Simulation summary

formula, space group, functional, remark, enthalpy of mixing ΔH_mix from the Cmcm end members CaMgS2 and CaMgSe2 [meV per atom]
CaMgSeS, Amm2, DFT (LDA), doubtful: the cell and its end members may not have kept one structure, 17.24